Within PBEsol, orthorhombic Hf1 In3 Nb2 Ti6 [Cmmm] ((001) plane strained biaxially by -1.2%) is found to have a calculated bandgap energy of 0.00 eV.